DFT results

Ti on Si's site in a stack of amorphous HfO2 and amorphous SiO2 between TiN(001) electrodes with 1.7 more O per nm², 2.8 Å from the electrode's outer plane at interface 2 (with the amorphous SiO2), at a site bonded to 4 O, 8.6×10¹³ per cm²; r2SCAN (remark: one site in one model); ΔN_Bader of the electrode due to the defect (positive for electrons gained) 0.02; closest-neighbor bond length of the Ti atom, to O 1.720 Å; charge state of the Ti atom by Bader charge partitioning 2.25 e
amorphous Al2O3 surface at a coverage of 7.2 OH per nm², N atom (in C8H25N4Zr; bonded to H, 2 C and Zr) of reacted Zr(NMe2)4 (turned into C8H25N4Zr (with H from the slab, on O)), surface concentration Γ = 0.45 nm⁻²; r2SCAN ΔSCF on r2SCAN+rVV10 geometries (remark: its lab check passed, but had no case like this; one small patch, and a learned potential made the glass; the surface is metastable, as it has a lower form; other products may be lower); N 1s BE (vs. E_vac of the adsorbate-free surface, one-point calibration to experiment) 404.43 eV
hydroxylated hexagonal La2O3(0001) at a coverage of 10.0 OH per nm², band of the O-H stretch of weakly hydrogen-bonded OH bonded to two La (mixed with the O-H stretch of OH bonded to three La; one mode per cell), 1.2 nm² per periodic cell; r2SCAN+rVV10 (remark: one of several forms of this termination); mean length of the bonds involved in the stretch 0.962 Å; Cartesian interatomic force constant along the bond 49.5 eV/Å²; hydrogen-bonding distance r(H···O) 2.56 Å
reaction Ir(MeCp)(chd)* → Ir(cyclo[C(CH2)CHCHCHCH])(chd)* + H* on Ir(100), chd: 1,3-cyclohexadiene; harmonic transition-state theory on r2SCAN+rVV10//rev-vdW-DF2 (remark: the same calculation in rev-vdW-DF2 missed its lab check on barriers); log₁₀ of the surface reaction probability per collision from the gas phase at 300 °C 0.0